Compound & Symmetry & Method & Computed widest gap near the Fermi level [eV] & Computed gap between filled and empty levels [eV] \\
\hline
BiLaO$_{2}$Te & I4mm & r²SCAN+rVV10 & 1.226 & 1.226 \\